DFT results

Calculations on an O atom (neighbours Ga at 1.86 Å (which has 4 O), In at 2.11 Å (5 O), In at 2.11 Å (6 O); 2.78 Å from the defect) at an O vacancy (charge +2; the missing O was bonded to 3 In and 1 Ga; nearest metals In at 2.4 Å, Ga at 2.5 Å, In at 2.5 Å, In at 2.6 Å and Ga at 3.3 Å) in amorphous In-Ga oxide (In:Ga = 2:1) (1 eV broadening, energy scale calibrated to ZnO's measured peak) with r2SCAN with a full core hole (remark: such values missed their lab check; a learned potential made the glass; includes a lasting rearrangement of the glass) yield an E_onset (O K-edge, σ = 0.25 Mb) of 531.74 eV, an absorption-weighted mean photon energy ⟨E⟩ at the O K edge from 528 to 548 eV of 538.48 eV, a X-ray absorption peak energy Ep (O K edge, 1st of 4 peaks) of 533.8 eV, a hν at the 2nd of 4 O K-edge absorption maxima of 536.3 eV, an E_peak (O K-edge absorption, peak 3 of 4) of 538.5 eV and a location of the 4th of 4 maxima in the O K-edge absorption cross-section of 542.0 eV.